Simulation summary

Calculations on Zr₂MoAu (P4/mmm) with MACE-MPA-0 (machine-learned potential) yield an average volume per atom of 19.2 A^3/atom.